crystal  symmetry  method  DOS near E_F (about ±0.2 eV) [states/eV per atom]
HfTa2Nb2Ge5  R3m  PBE  0.524